compound	space group	case	theory	remark	result
Al₂MgH₈	P3̄m1	-	r2SCAN+rVV10	-	cell volume per atom 12.2 Å3/atom
SrSiP₂	I4̄2d	-	r²SCAN	-	in-plane (ab) hole effective mass 0.65 mₑ; m*_h,∥c 0.30 mₑ
Ir₃NiGe₄	Pm	-	r²SCAN	-	46 component of the elastic stiffness tensor in Voigt notation 3.3 GPa
Sc2AuGa3	Pmm2	-	r²SCAN	-	bulk modulus B 94.2 GPa
PbK₂F₄	Pbam	-	r²SCAN	-	average Bader charge of K 0.89 e; average Bader charge of Pb 1.56 e; average Bader charge of F -0.83 e
Rb3Pa3HfSe8	R-3m	-	r2SCAN+rVV10	-	convex hull distance ΔE_hull 51 meV atom⁻¹; cohesive energy E_c 4.97 eV per atom; density 6.20 g/cm³; SOC-corrected formation energy -1.541 eV per atom
Rh₆ScAs₄	P6̄m2	-	r²SCAN	metallic, and in good metals electrons carry most of the heat	K/G 3.46; longitudinal acoustic velocity 5.36 km s⁻¹; sound velocity v_T (shear mode) 2.45 km s⁻¹; mean sound velocity v_m 2.76 km s⁻¹; Θ_D 332 K; minimum lattice contribution to the thermal conductivity 0.93 W m⁻¹ K⁻¹
Ca₂Fr₃I₂Br₅	I4/mmm	-	r2SCAN+rVV10	-	energy separation ΔE to the next valence band 0.00 eV
Ir₃NaB₂	P6/mmm	Mössbauer hyperfine parameters of 193Ir	r²SCAN	-	Ir IS vs. Ir metal -0.21 mm/s
Rb₂O₃H	Fmmm	-	HSE	-	largest sphere-integrated O moment magnitude 0.31 μB
Ir₂LaAs₂	P4/nmm	-	r²SCAN	-	occupation n_5d per La atom 2.3; DOS-weighted average of E − E_F over occupied La 5d states -3.00 eV; occupation n_4f per La atom 0.2; DOS-weighted average of E − E_F over occupied La 4f states -1.99 eV; occupation n_5d per Ir atom 7.9; DOS-weighted average of E − E_F over occupied Ir 5d states -3.27 eV
Fr2LiCrF6	P-3m1	-	r2SCAN+U	-	effective DOS N_v (T = 300 K) 1.5e+21 per cm³; spacing between the uppermost valence band and the next one of like spin 0.00 eV; splitting between the highest spin-up and highest spin-down valence states 2.23 eV